Simulation summary

- the aqueous cleavage of the Si-Si bond of SiH3-SiH3 (a cluster model of silicon) by HF2⁻, no further explicit waters, etchant at 1 mol/L, associative path: PBE0-D3(BJ)/SMD//B3LYP-D4 (remark: this method missed its lab check; with so few waters the separated reactants lie too high, so the etchant seems too reactive) ΔG_RC relative to isolated reactants (T = 25 °C) 27.6 kJ mol⁻¹, Gibbs free energy of the first transition state (Si-F bond formation) relative to the separated reactants at 25 °C 72.8 kJ mol⁻¹, relative Gibbs energy of the intermediate adduct (25 °C, separated reactants taken as zero) 50.3 kJ mol⁻¹, G_rel(TS2) for Si-Si scission and H transfer (T = 25 °C, isolated reactants = 0) 75.7 kJ mol⁻¹, relative free energy of the product complex (PC) at 25 °C, with the sum of the isolated reactants set to zero -63.6 kJ mol⁻¹
- the reaction Pt(CH3)2(CO)2* → Pt(CH3)(CO)2* + CH3* on Si-terminated PtSi(011) (axes b < a < c) precovered with 17.7 Pt per nm², 1.58 nm² cell: RPBE//rev-vdW-DF2 E_a,app (from the gas-phase reactant) -0.25 eV
- gaseous ZnH(OMe), name: hydrido(methoxo)zinc: G0W0@ωB97X-D3(BJ)//ωB97X-D3(BJ) binding energy of occupied level 1 counted down from the HOMO, degenerate levels counted once 10.0 eV
- (100)-oriented orthorhombic Hf0.5Zr0.5O2 on amorphous SiO2, Zr atom (bonded to 1 H at 2.04 Å and 6 O at 2.05 to 2.28 Å; bonded to the added H; 1.4 Å into the orthorhombic Hf0.5Zr0.5O2 from the interface) at an O vacancy with added 2 H (charge 0; 0.3 Å into the amorphous SiO2 from the interface) in a stack: PBEsol ΔSCF on HSE06 geometries (remark: atoms' shifts narrowly missed their lab check; one small model of the interface; the alloy is an ordered stand-in; atoms move off their sites) Zr 3d CLS referenced to the mean line inside the orthorhombic Hf0.5Zr0.5O2 without the defect 0.13 eV, initial-state effect on the Zr 3d core-level shift relative to the mean Zr 3d line of defect-free orthorhombic Hf0.5Zr0.5O2 0.13 eV, final-state part of the Zr 3d CLS vs. the mean line in the interior of defect-free o-Hf0.5Zr0.5O2 0.00 eV
- orthorhombic Sb2Se3 [Pnma], interstitial Al: r2SCAN+rVV10 Q_Bader(Al), q = +3 2.24 e, Q_Bader(Al), q = +1 2.13 e
- 4H-SiC (P63mc) with Ti on 1.56% of the C sites (7.6×10²⁰ cm⁻³), periodic array of neutral dopants, site beside 4 Si (quasi-cubic), at the undoped r2SCAN lattice, site symmetry m, no spin-orbit coupling: HSE06 on r2SCAN geometries (remark: not checked against measurements) E(lowest split CBM level, doped) − E_CBM(undoped) -0.037 eV, Bloch spectral weight of the lowest-lying level of the split CB edge 56 %, doping-induced shift of the second-lowest level of the split conduction band edge 0.372 eV, CB-edge spectral weight in the 2nd-lowest split level 19 %
- tetragonal GeO2, Os substitutional on Ge (Os_Ge), net spin 3 μB at charge +1 and 2 μB at charge 0: DD-r2SCAN (remark: the spin is unsure) (+/0) charge transition level above the VBM 2.27 eV, (+/0) charge transition level below the CBM 2.73 eV
- TaAs [I41md], self-supporting film (orientation (001), thickness 0.59 nm), 4 atomic layers, unlike faces with the top one Ta-terminated, with 8.4 H atoms/nm² adsorbed in an ordered layer on the top face: PBEsol on rescaled r2SCAN geometries (remark: this method missed its lab check on elements' work functions) mean work function φ (upper and lower surfaces) 5.14 eV
- one additional C atom incorporated in an amorphous Ta50C25N25 matrix, in one cell, at the highest saddle of the easiest endless path, with nearby atoms C 1.33, Ta 1.96, Ta 2.23, Ta 2.34 Å away, without zero-point energy: r²SCAN (remark: not checked against measurements; exchange with the host's own atoms wasn't searched, and may be easier; for H in metallic glasses such barriers are mostly above the measured ones; a learned potential made the glass) E_P per atom, from diamond 2.70 eV, activation energy for diffusion 3.24 eV
- free-standing SLG, one impact of a neutral 25 eV Ne atom, incident along the normal, aimed at a point 0.1 Å from the highest C atom, on a line that passes 0.10 Å from C at the top and 1.36 Å from C at the top, slab at 0 K, depths below the host's highest atom, negative above it: r2SCAN molecular dynamics (remark: one trajectory, not a mean) distance of the incident particle from the nearest target atom 0.8 fs into the simulation 2.92 angstrom, distance of the incident particle from the nearest target atom 5 fs into the simulation 2.28 angstrom, distance of the incident particle from the nearest target atom 9.3 fs into the simulation 1.66 angstrom, distance of the incident particle from the nearest target atom 14.7 fs into the simulation 1.18 angstrom, distance of the incident particle from the nearest target atom 15.8 fs into the simulation 1.18 angstrom, distance of the incident particle from the nearest target atom 35.3 fs into the simulation 2.70 angstrom
- six-coordinated surface site of ScF3(100), ligand transfer F* + SiCl4 → Cl* + SiFCl3, which hands Cl to a top Sc atom (originally bonded to 6 F), 1.62 nm² cell: HSE06-D3(BJ)//r2SCAN+rVV10 (remark: r2SCAN+rVV10 missed its lab check on barriers) activation barrier relative to the adsorbed state 0.46 eV, transition-state energy vs. reactants at infinite separation -0.23 eV, transition-state energy relative to the adsorbed products 0.83 eV
- cubic Y2O3, Cu substitutional on Y (Cu_Y), on the Y site with 6 O neighbours at a mean 2.28 Å, net spin 2 μB at charge 0 and 1 μB at charge -1, in a metastable form at charge -1: HSE06 (0/-) charge transition level above the VBM 1.55 eV, (0/-) charge transition level below the CBM 4.10 eV
- bare Ir(111), band of the C-H stretch of CH bonded to two C, Ir and Ru (one mode per cell) at the reacting site after the step Ru(EtCp)2 → C14H17Ru* + H* (Ru(EtCp)2 dissociates at a C-H bond of an ethyl's CH3), 1.0 nm² cell: rev-vdW-DF2 (remark: the product may have lower forms) average length of the stretching bonds 1.146 angstrom
- clean In2O3(111) (bixbyite, space group Ia-3), surface O atom (bonded to 3 In, and to Hf of the adsorbate; 0.4 Å below the adsorbate-free surface's top heavy atom) beside intact adsorbed Hf(NMe2)4, coverage 0.56 per nm²: HSE06 ΔSCF on r2SCAN+rVV10 geometries (remark: its lab check passed, but had no case like this) O 1s core ionization energy (relative to the vacuum level of the surface with no adsorbate, calibrated using one experimental peak) 535.09 eV, O 1s BE shift from the substrate signal 0.18 eV
- near-interfacial V_O in model 2 of an amorphous HfO2/SiO2 bilayer, both layers amorphous, 1.8 Å into the amorphous HfO2 from interface 1, total charge 0, reaction: among the atoms of the O vacancy + H2, a step that breaks Hf-O, Hf-O, Hf-H, Hf-H, Hf-O and Hf-O and forms Hf-H, Hf-H, Hf-O and Hf-H: HISS + transition-state theory with a kT/h prefactor (remark: one path at one site in one model; a more direct path may be much lower; not checked against measurements) base-10 logarithm of the zero-point-corrected forward rate in s⁻¹ at 125 °C 6.2, base-10 logarithm of the zero-point-corrected forward rate in s⁻¹ at 400 °C 9.2, log10 of the reverse-reaction rate per second with zero-point vibrational energy correction, 125 °C -4.3, log10 of the reverse-reaction rate per second with zero-point vibrational energy correction, 400 °C 3.0
- interfacial Zn at coincident Mo(110)/TiN(001), one solute atom per 0.84 nm², matched at 12:10 surface cells, rotated by 26.2°, TiN strained by -1.9% and -4.1%: PBEsol (remark: not checked against measurements; an idealized interface, with no sites tried inside the TiN) minimum segregation energy over all sites, relative to a substitutional site in bulk Mo (negative if bound) -0.71 eV
- atomic Rh adsorbed on Rh(100): rev-vdW-DF2 (remark: this method missed its lab check) formation energy with solid elemental Rh as reference 0.83 eV
- vertically stacked bilayer of ZrSSe over HfSe2 (ZrSSe ordered Se-Zr-S from below) at the midway point between AbC AbC and AbC BcA stacking, sites lettered from the bottom, anions in capitals, strained to a common lattice: r2SCAN+rVV10 (remark: not checked against measurements) relative energy with respect to AbC AbC stacking 26.70 meV per unit cell, interlayer separation measured between the facing planes of atoms 3.269 angstrom, potential step ΔV (upper minus lower vacuum) 45.5 mV
- antipolar orthorhombic (Pbca) Hf0.5Zr0.5O2 with Sc on 12.5% of the cation sites and Mo on 6.25% of the cation sites, stress-free, one quasi-random Hf13Zr13Sc4Mo2O64 cell: LDA (remark: not checked against measurements) energy relative to the polar orthorhombic Pca2_1 phase -8.0 meV per formula unit
- In-Ga-O in the amorphous phase (In:Ga at. ratio 2:1), Ga atom (with a share of the trapped electrons; neighbours O at 1.90, 2.00 and 2.06 Å; H at 1.79 Å; nearest metal In at 2.75 Å; 1.5 Å from the defect) at an O vacancy holding one H (charge -1; as H on metal; the missing O was bonded to 2 In and 1 Ga; nearest metals Ga at 1.5 Å, In at 2.0 Å, In at 2.6 Å, In at 3.2 Å and Ga at 3.2 Å): LAK ΔSCF on r2SCAN geometries (remark: not checked against measurements; a learned potential made the glass; it may ionize in a larger cell; metals trap two of the electrons, and in HSE06 such forms are almost never as stable as charge +1; without the cell's charged background, about 0.2 eV higher per unit of positive charge) ΔBE(Ga 2p) relative to the Ga mean in the defect-free film -0.75 eV
- anatase TiO2:Sc,P (1 Sc and 1 P at Ti sites, 16-formula-unit cell), lowest arrangement found, stress-free, space group P1: HSE06 on r2SCAN+rVV10 geometries (remark: not checked against measurements) computed band gap E_g 3.66 eV
- hexagonal La2O3 [P-3m1], Si on La's site next to Zr on La's site, charge +2, C1 but nearly Cs symmetry, local vibrational mode: the highest of 4 found about its light atoms, mainly a stretch of O-Si: r²SCAN fractional contribution of the defect's silicon atom to the kinetic energy of the mode 0.47, squared amplitude of the normalised mass-weighted eigenvector on one O atom at a distance of 1.64 Å from the defect Si 0.44, squared amplitude of the normalised mass-weighted eigenvector on one O atom at a distance of 1.66 Å from the defect Si 0.05, angle of the mode eigenvector to the crystallographic c axis at the defect's silicon atom 67 deg
- beta-Si3N4 [P63/m], Mg–Ti complex (Mg_Si–Ti_Si), net spin 0 μB at charge 0 and 1 μB at charge -1, in a metastable form at charge -1: HISS (remark: one vibration describes it poorly; from an extrapolated curve; such values missed their lab check) S (q = 0, from the q = -1 geometry) 23
- theta-Al2O3 [C2/m], F on O's site next to Mg on Al's site, in its lowest form at each charge: DD-r2SCAN (remark: not checked against measurements) relaxation volume ΔV_rel of the -2 charge state, Fermi energy at the valence band edge 9.7 Å3, trace of the relaxation volume tensor for q = -2, E_F at the CBM -4.8 Å3, slope of defect formation energy vs. (001) biaxial tensile strain, charge state -2, Fermi level at VBM -123 meV/%, ∂E_form/∂ε for [100] uniaxial loading with free lateral relaxation, tensile strain positive, charge -2, Fermi energy at the VBM -18 meV/%